When a Cu dopant on a Hf site (Cu_Hf) in zircon-type HfSiO4 (charge -2, spin 1/2, about C2v symmetry, nucleus: Si with 4 O at 1.61 to 1.64 Å, 3.58 Å from the atom with the most spin, mean of 2 alike) is calculated with DD-PBE0 on HSE06 geometries, the spin density integrated over the atom's Voronoi cell is 0.002 electrons.
When F on O's site next to In on Sn's site in rutile SnO2 (space group P42/mnm) (charge +1, spin 1/2, about Cs symmetry, nucleus: F with 2 Sn at 2.16 to 2.17 Å and 1 In at 2.32 Å, part of the defect, 3.33 Å from the atom with the most spin) is calculated with r²SCAN on HSE06 geometries, the spin density integrated over the atom's Voronoi cell is -0.001 electrons.
When a W dopant on an In site (W_In) in Ga1 In1 O4 Zn1 (space group P2/m, No. 10) (Ga and Zn ordered in rows, charge +1, spin 1, on the In site with 6 O at a mean 2.19 Å, about C2h symmetry, nucleus: W with 6 O at 2.02 to 2.13 Å, part of the defect and with the most spin) is calculated with DD-PBE0 on HSE06 geometries (remark: sensitive to the k-mesh), the spin density integrated over the atom's Voronoi cell is 1.534 electrons.
We ran DD-PBE0 on HSE06 geometries on a Mg dopant on a Si site (Mg_Si) in 3C-SiC (3C polytype, charge 0, spin 1, about C3v symmetry, nucleus: Si with 4 C at 1.86 to 1.89 Å, 1.86 Å from the atom with the most spin, mean of 6 alike) and found that its spin density integrated over the atom's Voronoi cell is 0.006 electrons.